| Formula | Space group | Case | Functional | Mean radial displacement of the defect's first coordination shell (positive outward) [Å] | Largest displacement magnitude among host-lattice atoms [Å] |
|---|---|---|---|---|---|
| Hg$_5$CdSeTe$_5$ | P1, #1 | neutral Se$_\text{Hg}$ (site 4 of 5), 24-atom cell | PBEsol | 0.010 | 0.394 |